Calculated properties

We ran r²SCAN on the (110) surface of Ca3AlO [Pm-3m] (ending in half a plane of Ca over CaAlO) and found that its specific surface energy is 0.87 J m⁻².
We ran r²SCAN+rVV10 on the (110) face of Ag2 S2 Sn1 Te1 [Cmc2₁] (top layer AgSnTeS, then Ag) and found that its specific surface energy is 0.43 J m⁻².
We ran r²SCAN on the (101) face of Pd1 Sm1 Sn1 [Pnma] (top layer Sm, then Pd1 Sm1 Sn1) and found that its specific surface energy is 1.00 J m⁻².
We ran r²SCAN+rVV10 on the (101̄1) face of Sb1 Te2 Tl1 [R3̄m] (top layer a half-occupied layer of Tl, then Te) and found that its specific surface energy is 0.40 J m⁻².
We ran r²SCAN on the (110) face of Al8 Cu4 Tb1 [I4/mmm] (top layer a half-occupied layer of TbCu₂, then 2 Al) and found that its specific surface energy is 1.50 J m⁻².
When the (101̄) face of Ge1 Sc6 Te5 [C2/m] (top layer Sc, then Sc₄GeTe₅) is calculated with r²SCAN, the specific surface energy is 0.47 J m⁻².
When the (10-1) surface of Sr2MnReO6 [P21/c] (ending in O over O and O) is calculated with r²SCAN, the specific surface energy is 0.99 J m⁻².
We ran r²SCAN+U on the (101̄1) face of Mn1 O8 S2 Sr1 [R3̄] (top layer O, then a half-occupied layer of Mn and O) and found that its specific surface energy is 0.51 J m⁻².
When the (001) face of Cu2 Hg1 S2 Sn1 Te2 [C2] (top layer a half-occupied layer of Hg, then Te) is calculated with r²SCAN+rVV10, the specific surface energy is 0.49 J m⁻².
We ran r²SCAN on the (100) face of Ca1 Mg1 O7 P2 [P1̄] (top layer O, then O) and found that its specific surface energy is 0.59 J m⁻².
When the (101̄1) face of As2 Ca1 In2 [R3̄m] (top layer a half-occupied layer of Ca, then As) is calculated with r²SCAN+rVV10, the specific surface energy is 0.92 J m⁻².
When the (001) face of neighborite (NaMgF₃) (top layer 2 F, then F) is calculated with r²SCAN, the specific surface energy is 0.79 J m⁻².
When the (0001) face of B6 Ba2 Ca1 O12 [R3̄c] (top layer Ba, then B₃O₆) is calculated with r²SCAN, the specific surface energy is 0.49 J m⁻².
When the (101̄4) face of Mg1 N2 Ti1 [R3̄m] (top layer Mg1 N2 Ti1, then Mg1 N2 Ti1) is calculated with r²SCAN, the specific surface energy is 1.20 J m⁻².
When the (010) face of Cs2 In2 O16 Te6 [P1̄] (top layer Te, then O) is calculated with r²SCAN, the specific surface energy is 0.34 J m⁻².
We ran r²SCAN+rVV10 on the (021) face of C₆H₅Br₃Se [C2/c] (top layer H (out of HBr), then a half-occupied layer of C₂H₂Br₂, H, C, C, Br (out of HBr) and H) and found that its specific surface energy is 0.15 J m⁻².
When the (101̄1) face of Cs1 Nd1 Te2 [R3̄m] (top layer a half-occupied layer of Cs, then Te) is calculated with r²SCAN+rVV10, the specific surface energy is 0.47 J m⁻².
When the (110) surface of zinc-blende CdTe [F-43m] (ending in CdTe over CdTe) is calculated with r²SCAN+rVV10, the specific surface energy is 0.37 J m⁻².
We ran r²SCAN+U on the (011̄2) face of Co1 O6 Sr3 Y1 [R3̄c] (top layer a half-occupied layer of Co, then O) and found that its specific surface energy is 1.83 J m⁻².
When the (101̄) face of Ba2 P1 Sb1 Zn1 [P2₁/m] (top layer Sb, then Ba) is calculated with r²SCAN+rVV10, the specific surface energy is 0.53 J m⁻².
We ran r²SCAN+rVV10 on the (0001) face of ilmenite-type TiSnO₃ (top layer Sn, then 3 O) and found that its specific surface energy is 0.14 J m⁻².
We ran r²SCAN on the (011) face of Al5 Ba1 Ni2 [Immm] (top layer a half-occupied layer of Ba, then Al) and found that its specific surface energy is 1.27 J m⁻².
When the (010) face of B1 La1 N2 [P1̄] (top layer N, then B) is calculated with r²SCAN, the specific surface energy is 1.43 J m⁻².
We ran r²SCAN+U on the (112̄) face of Cr1 O7 Rb1 V2 [P2/c] (top layer a half-occupied layer of O, then a half-occupied layer of O and O) and found that its specific surface energy is 0.80 J m⁻².
When the (123) surface of Y3Pt2Ga9 [Immm] (ending in 2 Ga over Ga) is calculated with r²SCAN, the specific surface energy is 1.17 J m⁻².
When the (311̄) face of Mg1 O6 Re1 Sr2 [C2/m] (top layer O, then O) is calculated with r²SCAN, the specific surface energy is 1.15 J m⁻².
We ran r²SCAN+rVV10 on the (100) surface of TlCuSe [P4/nmm] (ending in TlCuSe over TlCuSe) and found that its specific surface energy is 0.34 J m⁻².
We ran r²SCAN+rVV10 on the (010) surface of Ba(OH)2·H2O [Pmc21] (ending in OH over 2 H) and found that its specific surface energy is 0.36 J m⁻².
When the (001) face of H1 Mn1 O7 P2 [P2₁/c] (top layer Mn, then HO₄) is calculated with r²SCAN+U, the specific surface energy is 0.64 J m⁻².
When the (101) face of Ge2 La1 Ru2 [I4/mmm] (top layer a half-occupied layer of La, then Ru) is calculated with r²SCAN, the specific surface energy is 1.93 J m⁻².
When the (101̄) face of In2 Mn1 S6 Zr2 [C2/m] (top layer 3 S, then MnIn₂Zr₂) is calculated with r²SCAN, the specific surface energy is 0.37 J m⁻².
When the (211) face of Sn1 Zn1 Zr6 [Pm3̄] (top layer 2 Zr, then Zr₂ZnSn) is calculated with r²SCAN, the specific surface energy is 1.62 J m⁻².